| Formula | Symmetry | System | Functional | Remark | Surface energy per unit area [J m-2] |
|---|---|---|---|---|---|
| ZnCuIrSr | No. 160 | (11-20) surface, film 4.3 angstroms in thickness | PBEsol | - | 1.15 |
| Ca6SeTe5 | No. 12 | (010) surface, film 19.8 angstroms in thickness | HSE06 | - | 0.62 |
| rubidium iron molybdate (RbFeMo2O8) | No. 147 | (10-10) surface, film 4.9 angstroms in thickness | PBEsol | not the ground state | 0.32 |
| Pb2MgSSe2 | No. 156 | (11-20) surface, film 6.1 angstroms in thickness | PET-OMat-S (machine-learned potential) | - | 0.44 |
| SrMgZnGa2 | I-4m2 | (100) surface, 8.7 Å film | HSE12s | doubtful: it includes the strain energy of another functional's geometry | 0.92 |
| Al3InAs2Sb2 | No. 156 | (11-20) surface, film 6.4 angstroms in thickness | optB88-vdW | doubtful: it includes the strain energy of another functional's geometry | 0.55 |
| VTa8 | No. 139 | (100) surface, film 9.7 angstroms in thickness | PET-OMat-S (machine-learned potential) | - | 2.36 |
| Pt2Mo | No. 71 | (001) surface, film 16.5 angstroms in thickness | r2SCAN+rVV10 | doubtful: it includes the strain energy of another functional's geometry | 2.83 |
| MnTaGe | No. 189 | (10-10) surface, film 16.7 angstroms in thickness | MACE-MPA-0 (machine-learned potential) | - | 2.01 |
| Pd5Mo | No. 65 | (010) surface, film 5.8 angstroms in thickness | r2SCAN+SOC | - | 1.52 |
| RhAsS | No. 198 | (001) surface, film 5.8 angstroms in thickness | r2SCAN | - | 1.12 |
| MoTa5 | No. 123 | (110) surface, film 9.2 angstroms in thickness | HSE06 | doubtful: it includes the strain energy of another functional's geometry | 2.66 |